| Formula | System | Functional | Remark | Fermi contact term for ⁶⁹Ga [MHz] | ⁶⁹Ga anisotropic hyperfine parameter b (A∥ = a + 2b) [MHz] |
|---|---|---|---|---|---|
| wurtzite gallium mononitride | nearest-neighbor Sc_Ga–N_i pair, charge +2, spin 1/2, about Cs symmetry, nucleus: Ga with 4 N at 1.92 to 1.97 Å, 4.68 Å from the atom with the most spin, mean of 2 alike | DD-PBE0 on HSE06 geometries | the isotropic part lacks core polarization | 4.18 | 0.82 |